{"compound": "(0001)-oriented wurtzite Al₀.₆₇Sc₀.₃₃N between short-circuited tantalum-terminated TaN(111) electrodes", "system": "8 cation planes thick, ordered alloy with zigzag chains of the rarer cation, rock-salt TaN strained to fit the film, abrupt single-domain model, polarized from bottom to top, with one N moved from the film's outermost layer into the electrode at the bottom interface, one per 55 Å², neutral cell, planes counted from the interface that the polarization points away from", "method": "r²SCAN+rVV10", "remark": "not checked against measurements; the electrode is strained by up to 5.4%; an electrode reconstructed", "band shift due to the defect at cation plane 1, relative to EF [eV]": 0.02, "band shift due to the defect at cation plane 2, relative to EF [eV]": 0.02, "band shift due to the defect at cation plane 3, relative to EF [eV]": 0.06, "band shift due to the defect at cation plane 4, relative to EF [eV]": 0.02, "band shift due to the defect at cation plane 5, relative to EF [eV]": -0.05, "band shift due to the defect at cation plane 6, relative to EF [eV]": -0.08}
{"compound": "MFM capacitor at 0 V (ferroelectric: Pca21 Hf₀.₅Zr₀.₅O₂ (111), both electrodes: Ir (111))", "system": "6 cation planes thick, ordered alloy, fcc Ir strained to fit the film, abrupt single-domain model, polarization counted from cubic fluorite, polarized from bottom to top, with one O vacancy just above cation plane 1 from the bottom (by its place in the cubic fluorite), on a site that is fourfold in the bulk, one per 45 Å², neutral cell, planes counted from the interface that the polarization points away from", "method": "r²SCAN+rVV10", "remark": "not checked against measurements", "band shift due to the defect at cation plane 1, relative to EF [eV]": 0.03, "band shift due to the defect at cation plane 2, relative to EF [eV]": -0.33, "band shift due to the defect at cation plane 3, relative to EF [eV]": -0.24, "band shift due to the defect at cation plane 4, relative to EF [eV]": -0.15, "band shift due to the defect at cation plane 5, relative to EF [eV]": -0.09, "band shift due to the defect at cation plane 6, relative to EF [eV]": -0.03}
{"compound": "a shorted capacitor of wurtzite AlN (0001) between WSi2(110) electrodes", "system": "8 cation planes thick, tetragonal WSi2 strained to fit the film, abrupt single-domain model, polarized from bottom to top, with one N vacancy in the outermost layer at the top interface, one per 75 Å², neutral cell, planes counted from the interface that the polarization points away from", "method": "r²SCAN+rVV10", "remark": "not checked against measurements; an electrode reconstructed", "band shift due to the defect at cation plane 1, relative to EF [eV]": 0.02, "band shift due to the defect at cation plane 2, relative to EF [eV]": 0.01, "band shift due to the defect at cation plane 3, relative to EF [eV]": 0.00, "band shift due to the defect at cation plane 4, relative to EF [eV]": -0.02, "band shift due to the defect at cation plane 5, relative to EF [eV]": -0.03, "band shift due to the defect at cation plane 6, relative to EF [eV]": -0.05}
{"compound": "short-circuited Ag(111)/Pca2_1-Hf₀.₅Zr₀.₅O₂(001)/Ag(111) heterostructure", "system": "8 cation planes thick, ordered alloy, fcc Ag strained to fit the film, abrupt single-domain model, polarization counted from cubic fluorite, polarized from bottom to top, with one O moved from the film's outermost layer into the electrode at the bottom interface, one per 79 Å², neutral cell, planes counted from the interface that the polarization points away from", "method": "r²SCAN+rVV10", "remark": "not checked against measurements", "band shift due to the defect at cation plane 1, relative to EF [eV]": -0.22, "band shift due to the defect at cation plane 2, relative to EF [eV]": -0.06, "band shift due to the defect at cation plane 3, relative to EF [eV]": -0.02, "band shift due to the defect at cation plane 4, relative to EF [eV]": 0.00, "band shift due to the defect at cation plane 5, relative to EF [eV]": 0.01, "band shift due to the defect at cation plane 6, relative to EF [eV]": 0.02}
{"compound": "ferroelectric o-phase (Pca21) Hf₀.₅Zr₀.₅O₂ (001) layer between two grounded Nb-terminated NbN (111) contacts", "system": "8 cation planes thick, ordered alloy, rock-salt NbN strained to fit the film, abrupt single-domain model, polarization counted from cubic fluorite, polarized from bottom to top, with one O moved from the film's outermost layer into the electrode at the top interface, one per 79 Å², neutral cell, planes counted from the interface that the polarization points away from", "method": "r²SCAN+rVV10", "remark": "not checked against measurements; an electrode reconstructed", "band shift due to the defect at cation plane 1, relative to EF [eV]": 0.03, "band shift due to the defect at cation plane 2, relative to EF [eV]": 0.07, "band shift due to the defect at cation plane 3, relative to EF [eV]": 0.11, "band shift due to the defect at cation plane 4, relative to EF [eV]": 0.15, "band shift due to the defect at cation plane 5, relative to EF [eV]": 0.20, "band shift due to the defect at cation plane 6, relative to EF [eV]": 0.26}
{"compound": "a shorted capacitor of polar (Pca21) ZrO2 (111) between Ru(0001) electrodes", "system": "6 cation planes thick, hcp Ru strained to fit the film, abrupt single-domain model, polarization counted from cubic fluorite, polarized from bottom to top, with one O vacancy just under cation plane 3 from the bottom (by its place in the cubic fluorite), on a site that is fourfold in the bulk, one per 46 Å², neutral cell, planes counted from the interface that the polarization points away from", "method": "r²SCAN+rVV10", "remark": "not checked against measurements", "band shift due to the defect at cation plane 1, relative to EF [eV]": -0.04, "band shift due to the defect at cation plane 2, relative to EF [eV]": -0.06, "band shift due to the defect at cation plane 3, relative to EF [eV]": 0.06, "band shift due to the defect at cation plane 4, relative to EF [eV]": -0.11, "band shift due to the defect at cation plane 5, relative to EF [eV]": -0.06, "band shift due to the defect at cation plane 6, relative to EF [eV]": -0.01}
{"compound": "(0001)-oriented wurtzite Al₀.₆₇Sc₀.₃₃N between short-circuited titanium-terminated TiN(111) electrodes", "system": "8 cation planes thick, ordered alloy with zigzag chains of the rarer cation, rock-salt TiN strained to fit the film, abrupt single-domain model, polarized from bottom to top, with one N moved from the film's outermost layer into the electrode at the bottom interface, one per 55 Å², neutral cell, planes counted from the interface that the polarization points away from", "method": "r²SCAN+rVV10", "remark": "not checked against measurements; the electrode is strained by up to 5.6%", "band shift due to the defect at cation plane 1, relative to EF [eV]": 0.09, "band shift due to the defect at cation plane 2, relative to EF [eV]": -0.06, "band shift due to the defect at cation plane 3, relative to EF [eV]": -0.07, "band shift due to the defect at cation plane 4, relative to EF [eV]": -0.03, "band shift due to the defect at cation plane 5, relative to EF [eV]": -0.01, "band shift due to the defect at cation plane 6, relative to EF [eV]": -0.02}
{"compound": "wurtzite AlN(0001) film sandwiched between two W(110) electrodes under short-circuit boundary conditions", "system": "8 cation planes thick, bcc W strained to fit the film, abrupt single-domain model, polarized from bottom to top, with one N vacancy in the outermost layer at the bottom interface, one per 42 Å², neutral cell, planes counted from the interface that the polarization points away from", "method": "r²SCAN+rVV10", "remark": "not checked against measurements", "band shift due to the defect at cation plane 1, relative to EF [eV]": -0.16, "band shift due to the defect at cation plane 2, relative to EF [eV]": -0.10, "band shift due to the defect at cation plane 3, relative to EF [eV]": -0.07, "band shift due to the defect at cation plane 4, relative to EF [eV]": -0.06, "band shift due to the defect at cation plane 5, relative to EF [eV]": -0.04, "band shift due to the defect at cation plane 6, relative to EF [eV]": -0.02}